Ti2CrCoPt2Al2 [Pmmm] / AM05 / magnetization M: 0.1 μB per atom
CoPd2 [Immm, No. 71], moments aligned ↑↑↓↓ / BEEF-vdW / magnetization M: 0.0 μB per atom
CrHfMnO6 [P312, No. 149], cell parameters taken from TiMnCrO6 / r2SCAN / magnetization M: 0.6 μB per atom
antifluorite Br6K2Os, +2% strain along the [111] axis, no transverse cell relaxation / PBEsol / magnetization M: 0.2 μB per atom
Mn2Ga2AlIn [Cm] / PBEsol / magnetization M: 0.5 μB per atom
LaCo2Zn2 [I4/mmm], on the lattice of LaPt2Zn2 / PBEsol+SOC / magnetization M: 0.3 μB per atom
AlFe4Hf5 [P4/mmm, No. 123] / HISS / magnetization M: 0.1 μB per atom
Pb2CuFeO3S [P4/nmm] / r2SCAN / magnetization M: 0.6 μB per atom
ErAuAg4 [F-43m] / HSE06 (remark: not the ground state) / magnetization M: 0.4 μB per atom
MnNi6Zn [P4/mmm, No. 123] / LDA / magnetization M: 0.5 μB per atom
CaCl6Mn [R-3, No. 148] / SCAN+rVV10 / magnetization M: 0.4 μB per atom
RuGaCl6 [R-3], +1.5% biaxial strain in the (0001) plane / HSE06 / magnetization M: 0.1 μB per atom
InPu2Si [P4/mmm, No. 123] / PBEsol (remark: not the ground state) / magnetization M: 0.0 μB per atom
Cr2O3 [Immm], spins up-up-down / PBEsol+U / magnetization M: 0.4 μB per atom
CuNiPt [P3m1, No. 156] / PBEsol (remark: doubtful) / magnetization M: 0.2 μB per atom
CrI6Mn2 [C2/m, No. 12] / r2SCAN+rVV10 / magnetization M: 1.6 μB per atom